First-principles data

With EAM (force field), we obtain for Mo$_3$Ti$_5$ (space group No. 25) a lowest optical-branch frequency at the BZ center (negative for an imaginary mode) of 96.12 cm^-1.
With PBEsol, we obtain for Rb2ZnO2 (space group I4/mmm) a lowest optical-branch frequency at the BZ center (negative for an imaginary mode) of 59.29 cm^-1, a one-third of the trace of the high-frequency dielectric tensor of 2.975 and a directionally averaged long-wavelength refractive index of 1.725.
Calculations on SnInRu$_2$ (space group No. 123) with LDA yield a lowest optical-branch frequency at the BZ center (negative for an imaginary mode) of 92.14 cm^-1.
Calculations on NiCo$_3$ (space group No. 221) with HISS (remark: doubtful: the cell isn't fully relaxed) yield a lowest optical-branch frequency at the BZ center (negative for an imaginary mode) of 221.5 cm^-1.
With r²SCAN, we obtain for CuPdSr$_2$P$_2$ (space group No. 187) a lowest optical-branch frequency at the BZ center (negative for an imaginary mode) of 84.91 cm^-1.
With PBEsol, we obtain for Hg$_3$SSe$_2$ (space group No. 156) (at 2 GPa) a lowest optical-branch frequency at the BZ center (negative for an imaginary mode) of 14.71 cm^-1.
With r²SCAN, we obtain for Sn2Ge4SiC (space group Fmm2) (+2.4% uniaxial strain along [001]) a lowest optical-branch frequency at the BZ center (negative for an imaginary mode) of 83.87 cm^-1.
Calculations on GaInPAs (space group No. 156) (under biaxial strain of +0.8% in the (10-10) plane) with GFN1-xTB (tight binding) yield a lowest optical-branch frequency at the BZ center (negative for an imaginary mode) of 27.38 cm^-1.
Calculations on Al$_2$GaB$_2$P$_5$ (space group No. 44) with r²SCAN yield a lowest optical-branch frequency at the BZ center (negative for an imaginary mode) of 98.64 cm^-1, an isotropic average of the lattice thermal conductivity tensor at 300 K of 36.94 W/m-K and a directionally averaged lattice thermal conductivity at 300 K without isotope scattering of 38.10 W/m-K.
With r²SCAN+D3(BJ), we obtain for HfTi2S6 (space group R-3) (on the lattice of HfZr2S6) (remark: doubtful: the cells may differ in a second way, such as a distortion that only some of them made, so their differences needn't come from the stated change) a lowest optical-branch frequency at the BZ center (negative for an imaginary mode) of 68.37 cm^-1.
With PBEsol, we obtain for CuRhYMg (space group No. 216) a lowest optical-branch frequency at the BZ center (negative for an imaginary mode) of 93.56 cm^-1, a total EPC strength λ of 0.751 and a mean free path of electrons at 300 K of 3.542 nm.
Calculations on PtSnTiS$_6$ (space group No. 146) (+2.4% (0001) biaxial strain, out-of-plane dimension fixed) with rVV10 (remark: doubtful: the cells may differ in a second way, such as a distortion that only some of them made, so their differences needn't come from the stated change) yield a lowest optical-branch frequency at the BZ center (negative for an imaginary mode) of 69.58 cm^-1.
Calculations on SnLaSbS$_6$ (space group No. 149) with PBEsol yield a lowest optical-branch frequency at the BZ center (negative for an imaginary mode) of 54.38 cm^-1.
With SevenNet-0 (machine-learned potential), we obtain for trigonal barium disilicide (space group No. 164) (under biaxial strain of -1.5% in the (10-10) plane) a lowest optical-branch frequency at the BZ center (negative for an imaginary mode) of 51.12 cm^-1.
With PBEsol, we obtain for ordered AlAs$_{0.8}$Sb$_{0.2}$ (space group No. 82) a lowest optical-branch frequency at the BZ center (negative for an imaginary mode) of 94.37 cm^-1, a one-third of the trace of the high-frequency dielectric tensor of 10.21, an isotropic average of the lattice thermal conductivity tensor at 300 K of 35.93 W/m-K, a κ$_L$ (⊥ c, 300 K) of 36.40 W/m-K, a lattice contribution to the c-axis thermal conductivity at 300 K of 35.01 W/m-K and a directionally averaged lattice thermal conductivity at 300 K without isotope scattering of 36.25 W/m-K.
With r²SCAN, we obtain for Y$_2$SbTe (space group No. 123) (keeping the In$_2$SbTe lattice) a lowest optical-branch frequency at the BZ center (negative for an imaginary mode) of 58.50 cm^-1, an ab-plane electron-phonon resistivity at 300 K of 24.39 μΩ cm, a ρ$_{ph}$(300 K) along c of 19.41 μΩ cm, a total EPC strength λ of 0.308 and a mean free path of electrons at 300 K of 9.036 nm.
With SevenNet-0 (machine-learned potential), we obtain for Ba$_2$O$_5$I (space group No. 5) a lowest optical-branch frequency at the BZ center (negative for an imaginary mode) of 70.86 cm^-1.
With PBEsol, we obtain for GaCuSeTe (space group No. 24) (+2.4% (100) biaxial strain, out-of-plane dimension fixed) a lowest optical-branch frequency at the BZ center (negative for an imaginary mode) of 61.58 cm^-1.
With PBEsol, we obtain for Hf2MnRh (space group P4/mmm) (+0.8% uniaxial strain along [110]) a lowest optical-branch frequency at the BZ center (negative for an imaginary mode) of 81.44 cm^-1.
With SevenNet-0 (machine-learned potential), we obtain for CaMg$_2$BN$_3$ (space group No. 194) a lowest optical-branch frequency at the BZ center (negative for an imaginary mode) of 51.32 cm^-1.
With HSE06, we obtain for CuRuHf$_2$ (space group No. 225) (-0.8% uniaxial strain parallel to [110]) a lowest optical-branch frequency at the BZ center (negative for an imaginary mode) of 119.7 cm^-1.
Calculations on Mg4RhAg (space group P4/mmm) with PBEsol yield a lowest optical-branch frequency at the BZ center (negative for an imaginary mode) of 64.00 cm^-1.
Calculations on MoVGe$_4$ (space group No. 12) with PET-OMAD-S (machine-learned potential) yield a lowest optical-branch frequency at the BZ center (negative for an imaginary mode) of 132.2 cm^-1.
Calculations on ordered MgSe$_{0.4}$Te$_{0.6}$ (space group No. 119) with MACE-MPA-0 (machine-learned potential) yield a lowest optical-branch frequency at the BZ center (negative for an imaginary mode) of 40.22 cm^-1.